Simulation summary

- TaWMo2N4 [C2], neutral W-on-Mo antisite (site 1 of 2), 24-atom cell, from the pure elements: MS1 (remark: doubtful: it includes the strain energy of another functional's geometry) formation energy 0.6 eV
- YPdBC [P4/nmm], neutral B-on-C antisite, 32-atom cell, from the pure elements: HSE (remark: doubtful: it includes the strain energy of another functional's geometry) formation energy 1.3 eV
- Pb₃ZrTi₂O₉ [Pm], nitrogen replacing oxygen (site 8 of 9), dopant: N, 5.56%: HSE theoretical maximum bandgap in the neighbourhood of the Fermi energy 1.602 eV, theoretical highest occupied to lowest unoccupied eigenvalue gap 1.138 eV, cell spin magnetic moment 1 Bohr magnetons, maximum site-projected spin moment 0.528 Bohr magnetons
- Co₃Si₇ [Im3̄m]: GGA-PBEsol Voigt-Reuss-Hill Poisson ratio ν_VRH 0.238
- La₃FeGa₃Ge₂(101̄0) slab [P6̄2m], 18.5 Å slab: HSE theoretical E_g 0.0 eV
- KTlCdSnTe4 [I222], (010) surface, 4.2 Å film: r²SCAN E_vac − E_CBM 4.4 eV
- Fe₄As₄TeSe₃ [P1]: HSE mean atomic volume 16 Å^3/atom
- Ge₉Si₅ [Cm], antimony replacing germanium (site 2 of 9), 1 in every 27 substituted: GGA-PBEsol energy of substitution 1.0 eV
- Hf₂ZnAl₃ [R3̄m]: DFT-LDA theoretical E_g 0.0 eV
- InGa₃Al₂As₆(100) slab [C2], 6.1 Å slab: GGA-PBEsol ionisation energy 5.2 eV
- Pd₂NiSb₆(112̄0) slab [P3̄1m], 13.2 Å slab: SCAN+rVV10 near-Fermi-level density of states (DOS, window half-width ≈ 0.2 eV) 0.404 states/eV per atom
- Ce₂Si₇(110) slab [Cmmm], 5.7 Å slab: HSE theoretical E_g 0.0 eV